{"compound": "atomic Ir adsorbed on Ir(111) precovered with 3.9 CO per nm²", "system": "1.03 nm² cell", "method": "rev-vdW-DF2", "net adsorbate charge (Bader partitioning of the electron density) [e]": -0.05, "work function change upon adsorption, ΔΦ [eV]": -0.36, "ω_max of the adsorbate (harmonic) [1/cm]": 161}
{"compound": "model ruthenium native oxide, disordered RuO2 on Ru(0001), OH density 3.8 per nm²", "system": "reaction MoCl5 → MoCl4* + Cl* at a full inhibitor layer of acetic acid (bound by AcOH + OH* → C2H3O2* + H2O; 3.8 per nm²), 1.57 nm² cell", "method": "r2SCAN+rVV10", "remark": "not checked against measurements; one patch of a glass that a learned potential made; other bonds change too", "saddle-point energy relative to the isolated reactants [eV]": -1.59, "shift of the transition-state energy by the inhibitor, inhibited less uninhibited surface, each at its best site [eV]": 0.66}
{"compound": "CH3CH2CH2CH2* → CH3CH2CH2CH* + H* step on the Al-terminated γ-TiAl(110) slab", "method": "harmonic transition-state theory on rev-vdW-DF2", "remark": "this method missed its lab check on barriers", "log10(kf/s⁻¹) at 200 °C": 6.3, "log10(kf/s⁻¹) at 300 °C": 7.4, "log10(kf/s⁻¹) at 400 °C": 8.1, "log10 of the reverse rate coefficient in s⁻¹ per surface site at 300 °C, for unit coverages of the reacting species": 2.2}
{"compound": "bare Si(100), with buckled dimers (p(2×2))", "system": "Cl atom (bonded to Si of the surface; one of 2 alike) of reacted HfCl4 (split into Cl2Hf (on Si) and 2 × Cl (on Si)), coverage 0.85 per nm²", "method": "PBEsol ΔSCF on r2SCAN+rVV10 geometries", "remark": "its lab check passed, but had no case like this; other products may be lower", "Cl 2p3/2 XPS binding energy referred to the vacuum level of the surface before adsorption and calibrated to a single measured peak [eV]": 203.86}
{"compound": "clean (001) face of TiSi2 in the C54 structure", "system": "C atom (bonded to 3 H and C) of intact adsorbed C2H6, coverage 0.64 per nm²", "method": "r2SCAN ΔSCF on r2SCAN+rVV10 geometries", "remark": "its lab check passed, but had no case like this; the thin slab distorts; the surface is metastable, as it has a lower form", "C 1s BE (vs. EF, one-point calibration to experiment) [eV]": 285.58}
{"compound": "beta-silicon nitride", "space_group": "P6_3/m", "system": "Y_Si, charge +1, spin 1, about Cs symmetry, nucleus: Si with 4 N at 1.70 to 1.78 Å, 1.78 Å from the atom with the most spin", "method": "PBEsol on HSE06 geometries", "remark": "the isotropic part lacks core polarization", "²⁹Si a_iso [MHz]": 16.4, "A_dip(²⁹Si) (A∥ = A_iso + 2A_dip) [MHz]": -0.73}
{"compound": "nickel disilicide (NiSi2)", "space_group": "Fm-3m", "system": "(311) facet, outer planes as cut: Si/Ni/Si/Si at depths of 0.0/0.4/0.8/1.6 Å", "method": "r2SCAN+rVV10//rev-vdW-DF2", "remark": "not checked against measurements", "surface energy per unit area [J m⁻²]": 1.7}
{"compound": "O-site Cl dopant in low-density a-InGaZnO4 (5.53 g/cc)", "system": "at an O site originally bonded to Ga at 1.85 Å, Zn at 1.93 Å, In at 2.14 Å, Fermi level at the conduction band minimum, against ½Cl2 and ½O2", "method": "r2SCAN", "remark": "a learned potential made the glass; not checked against measurements; one site in one model; the ion has left its site, so it's more like an interstitial near a neutral vacancy; includes a lasting rearrangement of the glass", "energy of formation for charge state -1 [eV]": 1.62}
{"compound": "gaseous Ge(SiMe3)Cl3", "system": "name: trichloro(trimethylsilyl)germane", "method": "ωB97M-V//ωB97X-D3(BJ)", "Cl 3p contribution to the orbital occupied by the extra electron at the optimized anion geometry [%]": 36, "Ge 4p contribution to the orbital occupied by the extra electron at the optimized anion geometry [%]": 32, "Ge 4s contribution to the orbital occupied by the extra electron at the optimized anion geometry [%]": 19, "Si 3p contribution to the orbital occupied by the extra electron at the optimized anion geometry [%]": 5, "r_rms (added-electron orbital, anion at its optimized geometry) [Å]": 2.2}
{"compound": "a-InGaZnO (In:Ga:Zn = 1:2:1)", "system": "O atom (bonded to 1 In and 2 Ga; 2.11 Å from the defect) at interstitial H (charge +1; as a hydroxyl; nearest metals Ga at 2.4 Å, Zn at 2.7 Å, In at 2.7 Å, Ga at 2.8 Å and In at 3.0 Å)", "method": "HSE06 on r2SCAN geometries", "remark": "such values missed their lab check; a learned potential made the glass", "electric quadrupole coupling constant C_Q of the O-17 nucleus [MHz]": 4.82}
{"compound": "gas-phase ion-pair formation e⁻ + InBr3(thf) → InBr2(thf)⁺ + Br⁻ + e⁻", "system": "thf: tetrahydrofuran", "method": "B2GP-PLYP-D3(BJ)//ωB97X-D3(BJ)", "remark": "not checked against measurements", "thermochemical threshold at 0 K [eV]": 6.76}
{"compound": "carbon (C)", "space_group": "Fd-3m", "system": "decohesion between adjacent (100) planes, cut between atomic planes 0.89 Å apart, reconstructed in a cell of 2.52 × 5.03 Å", "method": "r2SCAN+rVV10 on r2SCAN geometries", "remark": "not checked against measurements", "relaxed work of separation W_sep for the lowest-energy structure found with r2SCAN (both surfaces combined) [J m⁻²]": 11.13}
{"compound": "the gas-phase dissociative ionization e⁻ + Mo(iPrCp)H → Mo(iPrCp)⁺ (rearranged) + H + 2 e⁻", "method": "B2GP-PLYP-D3(BJ)//ωB97X-D3(BJ)", "remark": "not checked against measurements; a ground state's spin is unsure", "thermochemical threshold at 0 K [eV]": 8.56}
{"compound": "GeF3-SnH3 + H2O2 reaction in water (Ge–Sn bond oxidation, cluster model of GeSn)", "system": "3 further explicit waters, etchant at 1 mol/L, multistep oxidation", "method": "LC-ωPBE-D3(BJ)/SMD//B3LYP-D4", "remark": "this method missed its lab check", "Gibbs energy of the fourth transition state relative to the separated reactants (Sn-O forms and Sn-O breaks, 25 °C) [kJ/mol]": 80.3, "Gibbs energy of the fourth intermediate relative to the separated reactants (with the bond broken and nothing in its place, 25 °C) [kJ/mol]": 54.7, "Gibbs energy of the fifth transition state relative to the separated reactants (Ge-O forms and O-O breaks, 25 °C) [kJ/mol]": 127.1, "G(product complex) − G(separated reactants) at 25 °C [kJ mol⁻¹]": -362.1}
{"compound": "gold (Au)", "space_group": "Fm-3m", "system": "substrate-free layer, 0.24 nm thick, parallel to the (111) plane, 1 atomic layer", "method": "PBEsol on rescaled r2SCAN geometries", "remark": "this method missed its lab check on elements' work functions", "work function Φ [eV]": 5.79}
{"compound": "4H-silicon carbide", "system": "Ti_i, net spin 0 μB at charge +4 and 1 μB at charge +3", "method": "HSE06", "remark": "an unsure charge correction; such energies were too low in their lab check", "vertical photoluminescence energy for electron capture at charge +4 [eV]": 2.49, "vertical valence-band-to-defect transition energy, initial charge +4 [eV]": 0.65}